| formula | space group | method | states at Fermi level with spin-orbit coupling [per eV per atom] | cohesive energy with spin-orbit coupling [eV/atom] |
|---|---|---|---|---|
| Zr$_3$Ir$_5$ | No. 65 | r2SCAN | 0.43 | 6.93 |